Computed values

Crystal  Space group  Functional  Remark  Heat of formation [eV/atom]
NiCuSn  P3m1, No. 156  WC  doubtful: it includes the strain energy of another functional's geometry  0.10
Mn6IrNiN2  P4/mmm, No. 123  MACE-MPA-0 (machine-learned potential)  -  -0.26
InAlPBi  P3m1, No. 156  PBE+D3  -  -0.02
HfNbRu2O8  C2/m, No. 12  GGA-PBE  -  -2.02
TiMoSe2Te2  P-6m2, No. 187  SCAN  doubtful: it includes the strain energy of another functional's geometry  -0.57
TiNbVN3  Imm2, No. 44  SCAN  doubtful: it includes the strain energy of another functional's geometry  -1.43
AgAlTe2  R3m, No. 160  GGA-PBE  -  -0.25
Pt5Co3Al8  Pmmm, No. 47  GGA-PBEsol  -  -0.81